DFT results

crystal  symmetry  method  remark  result  expt.
monoclinic LaLuW3O12  Cc  PET-OMAD-S (machine-learned potential)  -  G_VRH 24.02 GPa; Hill-averaged Young's modulus 61.79 GPa; highest zone-center phonon frequency of the computed cell 941.2 1/cm; alloy formation enthalpy from the C2/c parent compounds La2W3O12 and Lu2W3O12 8.242 meV per atom; Hill-averaged Poisson ratio 0.286; vL (polycrystal) 3.347 km/s  -
triclinic NiPd7Cu2Ag2  P1  MACE-MPA-0 (machine-learned potential)  -  G_VRH 42.47 GPa; Hill-averaged Young's modulus 115.2 GPa; highest zone-center phonon frequency of the computed cell 198.2 1/cm; alloy formation enthalpy from the C2/m parent compounds Pd4CuAg and Ni4CuAg 1.240 meV per atom; Hill-averaged Poisson ratio 0.356; vL (polycrystal) 4.244 km/s  -
tetragonal SrPdZnGe2  I-4m2  MACE-MPA-0 (machine-learned potential)  -  G_VRH 17.63 GPa; Hill-averaged Young's modulus 48.58 GPa; c11 113.3 GPa; c12 22.52 GPa; c13 55.96 GPa; c33 104.2 GPa  -
WGe2  P6222  PET-OMAD-S (machine-learned potential)  -  G_VRH 109.7 GPa; Hill-averaged Young's modulus 275.4 GPa; c11 327.4 GPa; c12 87.80 GPa; c13 131.4 GPa; c33 336.5 GPa  -
CsKAc2Cl8  Imma  PET-MAD-S 1.6 (machine-learned potential)  -  G_VRH 9.05 GPa; Hill-averaged Young's modulus 24.32 GPa; highest zone-center phonon frequency of the computed cell 227.3 1/cm; alloy formation enthalpy from the Fd-3m parent compounds KAcCl4 and CsAcCl4 -0.299 meV per atom; Hill-averaged Poisson ratio 0.344; vL (polycrystal) 3.144 km/s  -
Pb6Te3SeBr4  P1  PET-MAD-S 1.6 (machine-learned potential)  -  G_VRH 8.23 GPa; Hill-averaged Young's modulus 20.64 GPa; highest zone-center phonon frequency of the computed cell 130.8 1/cm; alloy formation enthalpy from the C2/m parent compounds Pb3Te2Br2 and Pb3Se2Br2 4.009 meV per atom; Hill-averaged Poisson ratio 0.254; vL (polycrystal) 1.986 km/s  -
SrIn2N2  P63/mmc  PET-MAD-S 1.6+D3(BJ) (machine-learned potential)  -  G_VRH 56.10 GPa; Hill-averaged Young's modulus 141.1 GPa; c11 177.5 GPa; c12 49.29 GPa; c13 46.82 GPa; c33 240.2 GPa  -
orthorhombic VMo  Pmmn  PET-OMat-S (machine-learned potential)  -  G_VRH 62.59 GPa; Hill-averaged Young's modulus 171.1 GPa; Hill-averaged Poisson ratio 0.366  -
trigonal PbAl2ZrO6  P-3m1  MACE-MPA-0 (machine-learned potential)  -  G_VRH 49.81 GPa; Hill-averaged Young's modulus 133.1 GPa; c11 159.3 GPa; c12 97.84 GPa; c13 123.2 GPa; c33 266.2 GPa  -
hexagonal Mg3Ir2PtIn3  P-62m  PET-OMat-S (machine-learned potential)  -  G_VRH 34.95 GPa; Hill-averaged Young's modulus 93.64 GPa; c11 170.2 GPa; c12 87.18 GPa; c13 77.67 GPa; c33 97.61 GPa  -
Ti5In2Sb  I4/mmm  PET-OMAD-S (machine-learned potential)  -  G_VRH 44.92 GPa; Hill-averaged Young's modulus 117.9 GPa; c11 134.2 GPa; c12 107.6 GPa; c13 79.78 GPa; c33 141.0 GPa  -
cubic Nb3Ga2C  P4_132  PET-OMAD-S (machine-learned potential)  -  G_VRH 93.98 GPa; Hill-averaged Young's modulus 240.2 GPa; c11 276.1 GPa; c12 132.2 GPa; c44 112.3 GPa; Hill-averaged Poisson ratio 0.278  -
monoclinic Ag3PdAu2Sn8  Pm  PET-MAD-S 1.6 (machine-learned potential)  -  G_VRH 18.23 GPa; Hill-averaged Young's modulus 50.16 GPa; highest zone-center phonon frequency of the computed cell 171.4 1/cm; alloy formation enthalpy from the R-3m parent compounds Pd2AuSn4 and Ag2AuSn4 5.923 meV per atom; Hill-averaged Poisson ratio 0.376; vL (polycrystal) 3.195 km/s  -
trigonal elemental sulfur (S)  P3_221  PET-OMAD-S+D3(BJ) (machine-learned potential)  doubtful: it relaxed to a cell whose proportions differ from the given one's by over 8%  G_VRH 12.79 GPa; Hill-averaged Young's modulus 33.28 GPa; Hill-averaged Poisson ratio 0.301; vL (polycrystal) 4.137 km/s; speed of sound (shear waves, polycrystal) 2.209 km/s; Debye temperature ΘD from the average sound velocity 269.3 K  S (Fddd): Young's modulus = 19.5 GPa; S (amorphous, glassy): Poisson's ratio = 0.379 (273 K); S (orthorhombic, Fddd): shear modulus = 5.3 GPa (single crystal, 298 K, isotropic aggregate value); S (α, orthorhombic, Fddd): Debye temperature = 527 K (298 K)
trigonal Cs2ThI6  P-3m1  PET-MAD-S 1.6+D3(BJ) (machine-learned potential)  -  G_VRH 3.76 GPa; Hill-averaged Young's modulus 10.09 GPa; c11 21.17 GPa; c12 7.12 GPa; c13 5.22 GPa; c33 19.30 GPa  -
triclinic Fe10CoNi  P-1  SevenNet-0 (machine-learned potential)  -  G_VRH 47.87 GPa; Hill-averaged Young's modulus 128.1 GPa; highest zone-center phonon frequency of the computed cell 278.4 1/cm; alloy formation enthalpy from the C2/m parent compounds Fe5Co and Fe5Ni -0.834 meV per atom; Hill-averaged Poisson ratio 0.338; vL (polycrystal) 4.925 km/s  -
hexagonal CaCu2Si  P6_3/mmc  PET-OMAD-S (machine-learned potential)  -  G_VRH 41.53 GPa; Hill-averaged Young's modulus 102.9 GPa; c11 193.5 GPa; c12 52.75 GPa; c13 16.21 GPa; c33 89.42 GPa  -
monoclinic Si3CN4  Pm  PET-MAD-S 1.6 (machine-learned potential)  -  G_VRH 105.1 GPa; Hill-averaged Young's modulus 252.1 GPa; highest zone-center phonon frequency of the computed cell 1102 1/cm; alloy formation enthalpy from the Pnnm parent compounds CN and SiN 157.0 meV per atom; Hill-averaged Poisson ratio 0.200; vL (polycrystal) 9.683 km/s  -
K6O2Se  P-31m  PBEsol  -  G_VRH 7.19 GPa; Hill-averaged Young's modulus 18.84 GPa; c11 27.41 GPa; c12 13.51 GPa; c13 11.87 GPa  -
V3C2  Cmcm  PET-OMat-S (machine-learned potential)  -  G_VRH 143.2 GPa; Hill-averaged Young's modulus 365.2 GPa; Hill-averaged Poisson ratio 0.275; vL (polycrystal) 8.778 km/s; speed of sound (shear waves, polycrystal) 4.891 km/s; Debye temperature ΘD from the average sound velocity 757.5 K  -
tetragonal Sr5Se4Te  I4/m  MACE-MPA-0 (machine-learned potential)  -  G_VRH 26.00 GPa; Hill-averaged Young's modulus 63.75 GPa; c11 81.90 GPa; c12 20.17 GPa; c13 14.38 GPa; c33 87.13 GPa  -
orthorhombic Y5SbBi4  Immm  SevenNet-l3i5 (machine-learned potential)  -  G_VRH 24.18 GPa; Hill-averaged Young's modulus 63.31 GPa; Hill-averaged Poisson ratio 0.309; vL (polycrystal) 3.444 km/s; speed of sound (shear waves, polycrystal) 1.810 km/s; Debye temperature ΘD from the average sound velocity 190.7 K  -
monoclinic CoV2S4  C2/m  PET-OMat-S (machine-learned potential)  -  G_VRH 71.64 GPa; Hill-averaged Young's modulus 173.1 GPa; Hill-averaged Poisson ratio 0.208; vL (polycrystal) 6.391 km/s; speed of sound (shear waves, polycrystal) 3.879 km/s; Debye temperature ΘD from the average sound velocity 524.5 K  -
monoclinic La2CuPd5Al  Cm  PET-OMat-S (machine-learned potential)  -  G_VRH 30.61 GPa; Hill-averaged Young's modulus 83.23 GPa; highest zone-center phonon frequency of the computed cell 341.6 1/cm; Hill-averaged Poisson ratio 0.360; vL (polycrystal) 4.005 km/s; speed of sound (shear waves, polycrystal) 1.875 km/s  -
orthorhombic Sr2TiNbB8  Immm  PET-OMat-S (machine-learned potential)  -  G_VRH 172.3 GPa; Hill-averaged Young's modulus 386.0 GPa; highest zone-center phonon frequency of the computed cell 779.6 1/cm; alloy formation enthalpy from the P6/mmm parent compounds SrNbB4 and SrTiB4 -6.278 meV per atom; Hill-averaged Poisson ratio 0.120; vL (polycrystal) 8.912 km/s  -
monoclinic La3Pd2Ge4  C2/m  PET-MAD-S 1.6 (machine-learned potential)  -  G_VRH 34.45 GPa; Hill-averaged Young's modulus 89.33 GPa; highest zone-center phonon frequency of the computed cell 216.2 1/cm; Hill-averaged Poisson ratio 0.296; vL (polycrystal) 4.020 km/s; speed of sound (shear waves, polycrystal) 2.162 km/s  -
rhombohedral Ag2Pt3Cu3  R-3m  EAM (force field)  -  G_VRH 55.19 GPa; Hill-averaged Young's modulus 149.9 GPa; c11 276.1 GPa; c12 144.4 GPa; c13 116.7 GPa; c33 281.1 GPa  -
rhombohedral Mo3RuGe4  R3  PET-OMAD-S (machine-learned potential)  -  G_VRH 97.58 GPa; Hill-averaged Young's modulus 250.3 GPa; highest zone-center phonon frequency of the computed cell 302.0 1/cm; alloy formation enthalpy from the P213 parent compounds RuGe and MoGe 14.71 meV per atom; Hill-averaged Poisson ratio 0.283; vL (polycrystal) 5.820 km/s  -
trigonal Sc3Ag3TeSe5  P31m  PET-MAD-S 1.6+D3(BJ) (machine-learned potential)  -  G_VRH 24.17 GPa; Hill-averaged Young's modulus 64.88 GPa; highest zone-center phonon frequency of the computed cell 262.6 1/cm; alloy formation enthalpy from the P-3m1 parent compounds ScAgTe2 and ScAgSe2 3.531 meV per atom; Hill-averaged Poisson ratio 0.342; vL (polycrystal) 4.059 km/s  -
monoclinic Sn2TeSe6  C2/m  PET-OMat-S+D3(BJ) (machine-learned potential)  -  G_VRH 19.09 GPa; Hill-averaged Young's modulus 48.40 GPa; Hill-averaged Poisson ratio 0.268  -
tetragonal yttrium platinum borocarbide (YPt2B2C)  I4/mmm  PET-OMat-S (machine-learned potential)  -  G_VRH 83.02 GPa; Hill-averaged Young's modulus 219.4 GPa; c11 293.1 GPa; c12 167.3 GPa; c13 141.6 GPa; c33 357.0 GPa  -
β-cristobalite silicon(IV) oxide  I-42d  r2SCAN  -  G_VRH 32.76 GPa; Hill-averaged Young's modulus 67.71 GPa; c11 89.17 GPa; c12 -44.19 GPa; c13 14.82 GPa; c33 90.03 GPa  SiO2 (amorphous): shear modulus = 30 GPa, Young's modulus = 73.1 GPa (293 K)